With r²SCAN on r²SCAN+rVV10 geometries, we obtain for a surface Zr atom (bonded to 6 O, and to O of the adsorbate; 1.2 Å below the adsorbate-free surface's top heavy atom) beside intact adsorbed SiMe3(OMe) on hydroxyl-covered monoclinic ZrO₂(-111) with a bridging OH density of 4.5 × 10¹⁴ cm⁻² (coverage = 0.75/nm2) (remark: a bond of the surface opens) a ground-state Bader charge of Zr of 2.68 e and a Zr Bader charge (core-hole state, incl. hole charge) of 2.72 e. With DFT-r2SCAN, we obtain for the Zr_Al–Be_Al complex in wurtzite AlN (space group No. 186) (charge 0, atom: Zr with 5 N at 2.01 to 2.75 Å, part of the defect) a ground-state Bader charge of Zr of 2.27 e.